Simulation summary

ruthenium at the symmetric [001] tilt boundary Σ13 (510) of bcc molybdenum, areal solute density 1.32 atoms/nm² by RPBE (remark: the same calculation in r2SCAN missed its lab check) => lowest segregation energy E_seg,min with respect to the most stable solute site in bulk Mo (negative if bound) -0.81 eV